1. hexagonal Sc2TiO (space group P6_3/mmc, no. 194), on the lattice of Sc2ZrO: LDA density of states within about 0.2 eV of the Fermi energy 1.002 states/eV per atom
2. tetragonal YB2C2 (space group I4/mcm, no. 140): LAK density of states within about 0.2 eV of the Fermi energy 0.159 states/eV per atom
3. tetragonal LaCuIrP2 (space group I-4m2, no. 119): vdW-DF2 (remark: doubtful: it relaxed to a cell whose proportions differ from the given one's by over 8%) density of states within about 0.2 eV of the Fermi energy 0.665 states/eV per atom
4. tetragonal SrCdZnSi2 (space group I-4m2, no. 119): WC density of states within about 0.2 eV of the Fermi energy 0.196 states/eV per atom
5. Ir2Zn3 (space group R-3m): HSE06 density of states within about 0.2 eV of the Fermi energy 0.682 states/eV per atom
6. LiY2Ag (space group P4/mmm): LDA+SOC density of states within about 0.2 eV of the Fermi energy 0.924 states/eV per atom, avg. Fermi velocity vF 3.121 10⁵ m/s
7. hexagonal ZrMoC2 (space group P6_3/mmc, no. 194): HSE06 density of states within about 0.2 eV of the Fermi energy 0.023 states/eV per atom
8. tetragonal CaPtN (space group P4_2/mmc, no. 131): PBEsol density of states within about 0.2 eV of the Fermi energy 0.304 states/eV per atom, G_Hill 54.52 GPa, modulus of elasticity (Hill average) 141.7 GPa, single-crystal elastic constant C11 381.9 GPa, single-crystal elastic constant C12 80.51 GPa, single-crystal elastic constant C13 47.16 GPa
9. tetragonal InSn (space group P4/mmm, no. 123): WC density of states within about 0.2 eV of the Fermi energy 0.535 states/eV per atom
10. orthorhombic VRuPtAu (space group Pmmm, no. 47): LDA density of states within about 0.2 eV of the Fermi energy 1.060 states/eV per atom, avg. Fermi velocity vF 2.531 10⁵ m/s, spin polarization ratio near the Fermi energy 45.55 %, max. atomic spin moment ms 0.703 μ_B
11. hexagonal SrZnSi (space group P6_3/mmc, no. 194): optB86b-vdW density of states within about 0.2 eV of the Fermi energy 0.219 states/eV per atom
12. Ru2CoAl3 (space group P4/mmm): AM05 density of states within about 0.2 eV of the Fermi energy 0.691 states/eV per atom
13. GaAl3N3Sb (space group Amm2): r2SCAN density of states within about 0.2 eV of the Fermi energy 0.137 states/eV per atom
14. orthorhombic Sc2SiAl (space group Pmma, no. 51): PBEsol density of states within about 0.2 eV of the Fermi energy 0.772 states/eV per atom, G_Hill 49.44 GPa, modulus of elasticity (Hill average) 124.8 GPa, ν (Hill average) 0.262, longitudinal sound speed in the polycrystalline material 6.745 km/s, polycrystalline transverse sound velocity 3.829 km/s
15. hexagonal Sc6PtAl2 (space group P-62m, no. 189), on the lattice of Hf6PtAl2: r2SCAN density of states within about 0.2 eV of the Fermi energy 1.233 states/eV per atom
16. rhombohedral NbMo4 (space group R-3m, no. 166): WC density of states within about 0.2 eV of the Fermi energy 0.496 states/eV per atom